{"formula": "AgAl", "sg": "P-6m2", "case": "biaxially strained by +0.8% in the (0001) plane", "xc": "DFT-PBEsol", "lattice parameter a [angstrom]": 2.955, "unit-cell parameter c [angstrom]": 4.326, "mass per unit volume [g cm⁻³]": 6.844, "⟨dNN⟩ [angstrom]": 2.755, "smallest first-neighbour distance of silver [angstrom]": 2.755, "longest Ag bond length in the first coordination shell [angstrom]": 2.955}